Calculated properties

Q: What does r2SCAN+U give for Cs2TlNi2F7 [I4/mmm, #139]?
A: The electron mass (in the ab plane) is 2.2 m_e.

Q: What does r2SCAN give for NiPdCu4 [P4/mmm, #123]?
A: The quadrupole coupling size (Pd) is 51.5 MHz and the highest NQR line (Pd) is 15.5 MHz.